Calculated properties

Within a mean-field microkinetic model on rev-vdW-DF2 (worse than guessing on published processes), the thermal ALD cycle RuOF$_{4}$ / purge / HCOOH / purge for Ru on Ru(0001) (doses: 10 Pa for 2 s then 100 Pa for 10 s, with 5 s purges) (remark: this model missed its lab check; no growth of Ru, with solid RuO2 favoured; that may be false, as this functional puts deposition too far uphill; the outcome rests on a by-product's vapour pressure, which is very unsure) is found to have a net Ru growth per cycle at 100 °C of 0.00 atoms/nm².